rutile TiO2 in P42/mnm, Pd on Ti's site, charge -1, spin 1/2, about D2h symmetry, nucleus: Ti with 6 O at 1.88 to 2.01 Å, 2.91 Å from the atom with the most spin, mean of 2 alike by r2SCAN on HSE06 geometries (remark: not checked against measurements) -> ⁴⁷Ti quadrupolar coupling constant 20.7 MHz